Formula, Symmetry, Functional, Result
Li2Mn2BiAs, P4/nmm, r²SCAN+rVV10, density 5.69 g/cm³; cohesive energy 3.14 eV/atom
GeAs2O4F2, C2/c, PBE, density 3.03 g/cm³; energy above competing phases -13 meV/atom
Li2Os3B2, Pbam, PBE, density 12.80 g/cm³; energy above competing phases 70 meV/atom; cohesive energy 5.91 eV/atom; states at Fermi level 0.48 per eV per atom
CsRbO, F-43m, r2SCAN, density 3.86 g/cm³; energy above competing phases 29 meV/atom; cohesive energy 2.48 eV/atom
ZnFeO3, P-1, r2SCAN, density 5.64 g/cm³; energy above competing phases 27 meV/atom; cohesive energy 4.41 eV/atom
BePdF6, P-1, r2SCAN, density 4.02 g/cm³; energy above competing phases 34 meV/atom; cohesive energy 3.78 eV/atom
K3Mn4Co4As7, P4/mmm, r2SCAN, density 4.95 g/cm³; cohesive energy 3.45 eV/atom; states at Fermi level 0.259 per eV per atom
KMn(SO4)2, C2/m, r²SCAN+U, density 2.83 g/cm³
Li2(BF4)F, I4_1/amd, r2SCAN, density 2.51 g/cm³; energy above competing phases 29 meV/atom; cohesive energy 4.86 eV/atom
Na3CuSeCl2, R-3m, r²SCAN+rVV10, density 3.19 g/cm³; energy above competing phases 20 meV/atom; cohesive energy 3.36 eV/atom
LuNiGa, P-62m, r2SCAN, density 10.08 g/cm³; energy above competing phases 24 meV/atom; cohesive energy 4.59 eV/atom; states at Fermi level 0.68 per eV per atom
LaPt2Si2, P4/nmm, PBEsol, density 10.86 g/cm³; states at Fermi level 0.55 per eV per atom
LiIrPb, Pnma, r2SCAN, density 11.93 g/cm³; energy above competing phases 159 meV/atom; cohesive energy 3.91 eV/atom; states at Fermi level 0.54 per eV per atom
LaY2Ge6, Immm, r2SCAN, density 6.25 g/cm³; energy above competing phases 44 meV/atom; cohesive energy 4.61 eV/atom; states at Fermi level 0.37 per eV per atom
zircon-type DyCrO4, -, PBE, density 5.73 g/cm³; energy above competing phases -43 meV/atom; states at Fermi level 0.76 per eV per atom
Ca2Rh3O7, C2/m, r2SCAN, density 6.30 g/cm³; energy above competing phases 56 meV/atom; cohesive energy 5.08 eV/atom; states at Fermi level 0.04 per eV per atom